Calculated properties

1. ZrRhPdAu in #47, point defect Ag$_\text{Pd}$, 1 of 8 replaced: PET-OMat-S (machine-learned potential) substitution energy E$_{sub}$ 1.30 eV
2. Sc3RuGa2Al3 in P-62m: r²SCAN cell length a 6.632 Å, lattice parameter c 4.154 Å, density 4.790 g/cm3, mean nearest-neighbor separation 2.657 Å, average distance d$_{avg}$ from Al to the 6 nearest atoms 2.632 Å